Computed values

Cr/o-ZrO2/Cr stack in short circuit ((001)-oriented Pca2_1 film, (110)-oriented metal), 8 cation monolayers, bcc chromium epitaxially strained to the film, atomically sharp interfaces, single domain, P measured from cubic fluorite
functional: r2SCAN+rVV10
remark: not checked against measurements
zero-field out-of-plane polarisation of the structure at the film centre, referenced to the cubic fluorite phase: 51.5 μC cm⁻²
electric displacement field at the center of the film: 51.0 μC cm⁻²
out-of-plane strain at the film centre with respect to bulk constrained to the same in-plane lattice: -0.1 %
average out-of-plane polar cation–anion displacement in the bulk: 0.29 angstrom

shorted MIM capacitor with a wurtzite Al0.67Sc0.33N(0001) dielectric and Mo(110) electrodes, 8 cation planes thick, ordered alloy with zigzag chains of the rarer cation, bcc Mo strained to fit the film, single domain, with 1/3 F added for each outermost cation at its top interface, polarized toward the top interface
functional: r2SCAN+rVV10
remark: not checked against measurements
P⊥ (E = 0, mid-film structure, vs. layered hexagonal): 108.3 μC cm⁻²
electric displacement field at the center of the film: 109.3 μC cm⁻²
out-of-plane strain at the film centre with respect to bulk constrained to the same in-plane lattice: 0.4 %
average out-of-plane polar cation–anion displacement in the bulk: 0.50 angstrom

shorted MIM capacitor with a wurtzite Al0.75Sc0.25N(0001) dielectric and V(110) electrodes, 8 cation planes, ordered, zigzag minority-cation chains, bcc V matched to film, single domain
functional: r2SCAN+rVV10
remark: not checked against measurements; the electrode is strained by up to 5.3%; an interface reacted
P⊥ (E = 0, mid-film structure, vs. layered hexagonal): 119.9 μC cm⁻²
electric displacement field at the center of the film: 121.5 μC cm⁻²
out-of-plane strain at the film centre with respect to bulk constrained to the same in-plane lattice: 0.4 %

short-circuited Rh(111)/Hf0.5Zr0.5O2(111)/Rh(111) capacitor with the film in the ferroelectric Pca2_1 phase, 6 cation planes thick, ordered alloy, fcc Rh strained to fit the film, abrupt single-domain model, polarization counted from cubic fluorite, with 1 O removed for each outermost cation at its top interface, polarized toward the top interface
functional: r2SCAN+rVV10
remark: not checked against measurements
zero-field out-of-plane polarisation of the structure at the film centre, referenced to the cubic fluorite phase: 25.0 μC cm⁻²
electric displacement field at the center of the film: 23.2 μC cm⁻²
out-of-plane strain at the film centre with respect to bulk constrained to the same in-plane lattice: 0.3 %
average out-of-plane polar cation–anion displacement in the bulk: 0.17 angstrom

shorted MIM capacitor with a wurtzite Ga0.67Sc0.33N(0001) dielectric and Rh(111) electrodes, 8 cation monolayers, chemically ordered with zigzag rows of the minor cation, single-domain state, abrupt contacts to fcc Rh strained onto the film
functional: r2SCAN+rVV10
remark: not checked against measurements
P⊥ (E = 0, mid-film structure, vs. layered hexagonal): 115.9 μC cm⁻²
electric displacement field at the center of the film: 116.8 μC cm⁻²
out-of-plane strain at the film centre with respect to bulk constrained to the same in-plane lattice: 0.1 %
average out-of-plane polar cation–anion displacement in the bulk: 0.58 angstrom

W/o-Hf0.5Zr0.5O2/W stack in short circuit ((001)-oriented Pca2_1 film, (110)-oriented metal), film thickness 8 cation layers, ordered cations, bcc W constrained to the film's in-plane lattice, abrupt junctions, one domain, P vs. cubic fluorite, top interface fully Sc-substituted in its last cation plane and deficient by 1/2 O per cation of that plane, P toward the bottom electrode
functional: r2SCAN+rVV10
remark: not checked against measurements
zero-field out-of-plane polarisation of the structure at the film centre, referenced to the cubic fluorite phase: 51.2 μC cm⁻²
electric displacement field at the center of the film: 50.2 μC cm⁻²
out-of-plane strain at the film centre with respect to bulk constrained to the same in-plane lattice: 0.0 %
average out-of-plane polar cation–anion displacement in the bulk: 0.29 angstrom